Simulation summary

B2GP-PLYP-D3(BJ)//ωB97X-D3(BJ) run on gas-phase ion-pair formation e⁻ + 1-C6H12 → CH2CHCH2CH2CH2⁺ (rearranged) + CH3⁻ + e⁻, parent molecule: 1-hexene (remark: not checked against measurements) finished: Eth (thermochemical, 0 K) = 10.47 eV
r2SCAN with semicore states run on low-density amorphous InGaZnO₄ (5.24 g/cm³), Zn atom (bonded to 3 O at 1.86 to 1.97 Å), defect-free, quenched sample 8 (remark: such values missed their lab check; a learned potential made the glass) finished: ⁶⁷Zn NMR quadrupolar coupling parameter C_Q = 55.5 MHz
r2SCAN ΔSCF run on alpha-quartz SiO2 [P3221], Ga on Si's site next to Ge on Si's site, charge -1, atom: Ge with 4 O at 1.70 to 1.76 Å, part of the defect (remark: such values missed their lab check) finished: Ge 2p binding energy minus that of germanium substituting for silicon in charge state 0 = -1.32 eV, initial-state contribution to the Ge 2p core-level shift relative to substitutional Ge on the Si site in charge state 0 = -1.27 eV, Ge 2p XPS shift due to final-state effects (referenced to germanium substituting for silicon in the 0 charge state) = -0.05 eV
PBEsol + Boltzmann transport with a constant relaxation time run on double hexagonal close-packed lanthanum, r2SCAN structure (remark: the same calculation in r2SCAN missed its lab check on Hall coefficients for a constant mean free path; the structure isn't fully relaxed; the lattice has imaginary phonons at 295 K in one or more functionals) finished: low-field ordinary Hall constant at 295 K for a field applied along the a direction (positive if hole-like) = -1.62 ×10⁻¹⁰ m³/C, 295 K low-field ordinary Hall coefficient (B along c, electrons negative, holes positive) = -3.31 ×10⁻¹⁰ m³/C, direction-averaged ordinary low-field Hall coefficient RH at 295 K (negative for electrons) = -2.18 ×10⁻¹⁰ m³/C
r2SCAN+rVV10 run on I41/amd TiO₂ (anatase) as a freestanding (101) slab 2 cation layers thick, bare (remark: not checked against measurements) finished: E_surf (mean of both faces) = 0.77 J/m2, absolute electrostatic potential energy difference between the vacuum regions on either side of the slab = 0.00 eV
RPBE on r2SCAN+rVV10 geometries run on one K atom on a substrate-free 1T-HfSe₂ single layer with an isolated Se vacancy in the upper atomic plane of Se (remark: the same calculation in r2SCAN+rVV10 missed its lab check; may not be converged) finished: transition-state energy relative to the isolated atom, for passage through the sheet = 2.68 eV, ETS for penetration vs. adatom on the pristine sheet = 4.87 eV
B2GP-PLYP-D3(BJ)//ωB97X-D3(BJ) run on gaseous ZnH(SiH3), name: hydrido(silyl)zinc (remark: not checked against measurements) finished: VIE = 9.52 eV, AIE = 8.95 eV, AEA = -0.02 eV, anion VDE = 0.64 eV
LAK + Landauer transport run on L1_2-Al₃Sc Σ5(210)[001] STGB with interstitial N, 2.68 solute atoms per nm² (remark: the same calculation in r2SCAN missed its lab check on pure metals' clean boundaries; may not be converged) finished: increase in resistance-area product over the clean boundary = 0.23 fΩ m², Sharvin-corrected specific resistance = 1.79 fΩ m², mean electron reflectance = 50.8 %, area-normalized Landauer conductance = 0.2831 ×10¹⁵ S/m²
r2SCAN with semicore states run on In-Ga-Zn oxide (amorphous, 1:1:4 metal atomic ratio), O atom (bonded to 1 In, 1 Ga and 2 Zn at 1.87 to 2.17 Å), defect-free, quenched sample 2 (remark: such values missed their lab check; a learned potential made the glass) finished: NQCC C_Q for ¹⁷O = 2.24 MHz
r2SCAN run on monoclinic gallium oxide, carbon incorporated on the oxygen sublattice paired with tin incorporated on the gallium sublattice, charge -1, at a 4-fold site of O and a 6-fold site of Ga, C1 symmetry, local vibrational mode: the only one, mainly a stretch of Ga-C (remark: its lab check passed, but had no case like this) finished: harmonic vibrational frequency = 919 cm⁻¹, harmonic frequency with ¹³C substituted for ¹²C at the defect C atom = 887 cm⁻¹
r2SCAN+rVV10 with HSE06 band edges + a hydrogenic model with r2SCAN's band mass run on 2H-MoTe2 [P63/mmc], interstitial Al (remark: a lower state may be missing) finished: transition level ε(+/0) measured from the VBM = 1.16 eV, transition level ε(+/0) measured down from the CBM = 0.03 eV
LAK on r2SCAN geometries run on amorphous In-Zn oxide (In:Zn = 5:1), In atom (bonded to 5 O; to 6 O without the defect; 2.49 Å from the defect) at an O vacancy holding one H (charge +1; as H on metal; the missing O was bonded to 3 In; nearest metals In at 2.1 Å, In at 2.3 Å, In at 2.5 Å, In at 3.1 Å and In at 3.2 Å) (remark: such values missed their lab check, which had only other elements; a learned potential made the glass; the sign means little, as η is near 1) finished: C_Q(¹¹⁵In) = -234 MHz
HSE06 on r2SCAN geometries run on In-Ga-Zn oxide (amorphous, 2:1:2 metal atomic ratio), Zn atom (bonded to 4 O; 3.79 Å from the defect) at an O vacancy holding one H (charge -1; as H on metal; the missing O was bonded to 2 In and 2 Zn; nearest metals Zn at 2.0 Å, In at 2.1 Å, In at 2.3 Å, Zn at 2.4 Å and Ga at 2.7 Å) (remark: such values missed their lab check; a learned potential made the glass; it may ionize in a larger cell; metals trap two of the electrons, and in HSE06 such forms are almost never as stable as charge +1) finished: ⁶⁷Zn NMR quadrupolar coupling parameter C_Q = 14.9 MHz
PBE0-D3(BJ)//ωB97X-D3(BJ) run on gas-phase protolysis Pt(CH3)2(cod) + HCOOH → Pt(HCOO)(CH3)(cod) + CH4, cod: 1,5-cyclooctadiene (remark: the same calculation in ωB97M-V missed its lab check on transition metals' reaction enthalpies) finished: 298 K reaction enthalpy = -62.8 kJ mol⁻¹
r2SCAN + a Boltzmann size-effect model run on Pd₂MgCa₂ [Immm], (011) top surface, current in that plane and perpendicular to [100], single crystal with fully diffuse surfaces (remark: not checked against measurements; its bulk resistivity comes from a calculation that missed its lab check) finished: ρ_film (5 nm, 295 K) = 25.9 μΩ·cm, ρ_film (10 nm, 295 K) = 17.6 μΩ·cm, ρ_film (20 nm, 295 K) = 13.0 μΩ·cm
HSE06 + Boltzmann transport with a constant relaxation time run on GaRhLi₂ [F4̄3m], r2SCAN structure (remark: the same calculation in r2SCAN missed its lab check on Hall coefficients for a constant mean free path; the mean Hall coefficient's sign depends on the scattering that is assumed) finished: ordinary low-field Hall coefficient RH at 295 K (negative for electrons) = 0.200 ×10⁻¹⁰ m³/C
ωB97X-D3(BJ) run on transition state of the gas-phase protolysis Ru(C2H5)Cp(CO)2 + H2O2 → Ru(OOH)Cp(CO)2 + C2H6, singlet path finished: imaginary frequency ν‡ (absolute value) = 1029 cm⁻¹, Ru···H separation in the additional bonding contact between the reactants = 1.86 Å, Ru-H MBO (additional reactant–reactant bond) = 0.18, Hirshfeld fragment charge (first reactant) = 0.22 e
B3LYP-D4/C-PCM run on second transition state in the aqueous cleavage of the Si-N bond of Si(SiH3)(NH2)2-NHSiH3 (a cluster model of silicon-rich nitride) by HF2⁻, 3 further explicit waters, etchant at 1 mol/L, associative path; at this point: Si-F forms finished: r(Si–N_leaving) = 1.780 Å, imaginary frequency (absolute value) = 127 cm⁻¹, r(Si–F, forming) = 2.219 Å, angle between the incoming and leaving groups at the reaction center = 175 deg
LAK on r2SCAN geometries run on amorphous In-Ga-O with In:Ga = 1:5, Ga atom (neighbours O at 1.91, 1.93, 2.00 and 2.10 Å; H at 1.57 Å; nearest metal Ga at 3.09 Å; 1.57 Å from the defect) at an O vacancy holding one H (charge -1; as H on metal; the missing O was bonded to 1 In and 2 Ga; nearest metals Ga at 1.9 Å, In at 2.0 Å, Ga at 2.4 Å, Ga at 3.4 Å and Ga at 3.6 Å) (remark: such values missed their lab check; a learned potential made the glass; metals trap two of the electrons, and in HSE06 such forms are almost never as stable as charge +1; the sign means little, as η is near 1) finished: gallium-71 quadrupolar coupling C_Q = -20.2 MHz, quadrupole asymmetry parameter η = 0.93
HSE06-D3(BJ)//r2SCAN+rVV10 run on otherwise hydrogen-covered silicon (001)-(2×1) surface, reaction SiH3CH3(g) → SiH2CH3* + H* (dissociative adsorption) at neighbouring atoms of two dimers in one row (bare Si and bare Si), 2.36 nm² cell (remark: r2SCAN+rVV10 missed its lab check on barriers) finished: activation energy from the adsorbed state = 0.14 eV, transition-state energy relative to the separated reactants = -0.30 eV, reverse activation energy = 2.34 eV, max(Ej − Ei) over all states i and later states j of the reaction path = 0.14 eV
optB88-vdW//rev-vdW-DF2 run on Rh(PF₃)₄(ads) → Rh(PF₃)₃(ads) + PF₃(ads) on RhSi(011) with Si termination, MnP structure type, axes b < a < c (remark: this method puts whole depositions too far uphill) finished: ΔE of reaction with adsorbates at infinite separation = -1.67 eV
optB86b-vdW run on 4-layer stack of InSe in AbbA CaaC AccA CaaC stacking, sites lettered from the bottom, anions in capitals (remark: not checked against measurements) finished: lattice constant set equal to that of the freestanding monolayer = 4.022 Å, interlayer E_bind (per interface) = 18.61 meV/Å², potential step (top vacuum minus bottom vacuum) = 5.8 mV, 2D sheet polarization normal to the plane (positive toward the top) = 0.051 pC/m
r2SCAN+rVV10 run on tetragonal (P42/nmc) ZrO2 with Al on 6.25% of the cation sites and compensating vacancies on 1.56% of the O sites, clamped to the polar phase's (001) plane at -2% biaxial strain, in its own lowest orientation, one quasi-random Zr30Al2O63 cell (remark: this method missed its lab check) finished: ⟨ε^S⟩, static relative permittivity = 33.9, out-of-plane static dielectric constant (constant strain, c axis in plane) = 43.3, smallest principal value of εr^S (static) = 19.4, intermediate principal value of the clamped static dielectric tensor = 38.8, maximum principal value of the clamped static dielectric tensor (constant strain) = 43.7
PBEsol run on the CsCl-type NiAl(110) / 6.9 H atoms per nm² / CsCl-type NiAl(110) junction, listed from the bottom up, close-packed rows parallel (remark: the same calculation in r2SCAN missed its lab check; an idealized interface; a lower structure may exist) finished: W_sep,min = 3.00 J/m2